Computed values

## TiBi2FeO6 (R3), neutral vacant bismuth site (site 2 of 2), supercell of 30 atoms
DFT (PBEsol) results
DOS within ~0.4 eV of E_F: 0.124 states/eV per atom
electron spin polarization in an energy window around E_F: -47.24 %
net magnetic moment of the simulation cell (spin only): 15 μB
maximum spin magnetic moment on a single atom: 3.856 μB